RuCp2 adsorbed on GaN(10-10), with one OH on each top Ga and one H on each top N, molecular adsorption, coverage 1.01 nm⁻²
functional: r²SCAN+rVV10
minimum nonbonded Ru(ads)···H(surf) distance: 3.05 Å
largest Δr(Ru–C) upon adsorption: 0.014 Å